* CuBr (P6<sub>3</sub>/mmc): DFT-r2SCAN E<sub>form</sub> -0.29 eV atom⁻¹; vs experimental value: CuBr (cubic, F-43m): formation enthalpy = -105 kJ/mol
* InGa<sub>2</sub>N<sub>3</sub> (Cmc2<sub>1</sub>): DFT-r2SCAN average Bader charge of In 1.57 e, average Bader charge of Ga 1.65 e, average Bader charge of N -1.62 e
* AgHg<sub>3</sub>As<sub>2</sub>Cl<sub>3</sub> (C2/c): r2SCAN+rVV10 average Bader charge of Ag 0.57 e, average Bader charge of Hg 0.41 e, average Bader charge of As 0.04 e, average Bader charge of Cl -0.63 e
* KPdF3 (Pm-3m): DFT-r2SCAN splitting between the top valence band and the next same-spin band 0.00 eV
* YCuSc<sub>4</sub>S<sub>8</sub> (R3m): r2SCAN+SOC valence-band spin splitting 0.00 meV, spin-splitting parameter α of the valence band 0.08 eV Å, energy separation of the spin-split conduction bands 0.00 meV
* SrLa<sub>5</sub>In<sub>6</sub> (Immm): DFT-r2SCAN plasma frequency 3.03 eV, square root of the mean-square Fermi velocity 4.43 ×10⁵ m/s, ρλ 27.0 ×10⁻¹⁶ Ω m², minimum plasma frequency 2.91 eV, ħω_p (max) 3.12 eV, product of resistivity and electron mean free path along the most favourable axis 25.0 ×10⁻¹⁶ Ω m²
* Mg<sub>2</sub>Au<sub>6</sub>ZnAl (P-1): DFT-r2SCAN reflectance at 450 nm 64 %, reflectance at 550 nm 72 %, reflectance at 633 nm 74 %, reflectance at 650 nm 74 %
* LaGdS3 (Pnma): DFT-r2SCAN Gd–S nearest-neighbor distance 2.78 Å, La–S nearest-neighbor distance 2.87 Å
* La2MgPt3Si4 (P-4m2): DFT-r2SCAN unscreened Drude ħω_p 4.51 eV, lowest bare plasma energy over all polarisations 2.74 eV, energy of the lowest plasmon mode 15.82 eV, solar absorptivity of the opaque material 47 %, visible light transmittance of a 10 nm film 32 %, spectral width of the hyperbolic regime 0.00 eV
* Am<sub>2</sub>O<sub>2</sub>Cl (P-3m1): DFT-r2SCAN real permittivity ε′ at 633 nm 4.9, imaginary part of the dielectric function at 633 nm 1.2
* TbHg (Pm-3m): DFT-r2SCAN N(E<sub>F</sub>) 0.81 per eV per atom
* C<sub>11</sub>H<sub>9</sub>NO<sub>4</sub> (P2<sub>1</sub>): r2SCAN+rVV10 E<sub>form</sub> -0.35 eV atom⁻¹